At the GGA-PBEsol level, Zr2NbN (P63/mmc) shows a density of states within about 0.2 eV of the Fermi energy of 0.926 states/eV per atom. According to WC, MgRhZn (Imma) has a density of states within about 0.2 eV of the Fermi energy of 0.396 states/eV per atom. At the LDA+SOC level, SrPdSb (P-6m2) shows a density of states within about 0.2 eV of the Fermi energy of 0.533 states/eV per atom and an avg. Fermi velocity v_F of 5.571 10⁵ m/s. According to GGA-PBEsol, BaSc2La (P4/mmm) (remark: doubtful) has a density of states within about 0.2 eV of the Fermi energy of 1.775 states/eV per atom and an avg. Fermi velocity v_F of 2.183 10⁵ m/s. At the rMS-RPBEl level, MgCdPt2In2 (P-4m2) ((001) in-plane biaxial strain of +2%) shows a density of states within about 0.2 eV of the Fermi energy of 0.422 states/eV per atom. According to GGA-PBEsol, Pt2InSn (P4/mmm) has a density of states within about 0.2 eV of the Fermi energy of 0.332 states/eV per atom, an avg. Fermi velocity v_F of 8.580 10⁵ m/s, a Drude plasma energy ħω_p averaged over directions of 6.691 eV, an intraband plasma energy for polarisation parallel to the basal plane of 6.686 eV, an ω_p ∥ c of 6.702 eV and a ρ × λ (directional average) of 10.63 10⁻¹⁶ Ω m². At the SOGGA level, alpha-YC2 ((001) in-plane biaxial strain of +2%, no out-of-plane cell relaxation) shows a density of states within about 0.2 eV of the Fermi energy of 0.254 states/eV per atom, an avg. Fermi velocity v_F of 9.399 10⁵ m/s, a strain energy of 8.702 meV/atom and a half-trace of the in-plane stress tensor (compression negative) of 5.113 GPa. According to r2SCAN meta-GGA, ScAuGe (P6_3mc) (+1% [11-20] uniaxial strain, lateral dimensions fixed) has a density of states within about 0.2 eV of the Fermi energy of 0.316 states/eV per atom, a strain energy of 1.139 meV/atom and a longitudinal stress in uniaxial tension (+) or compression (−) of 1.931 GPa.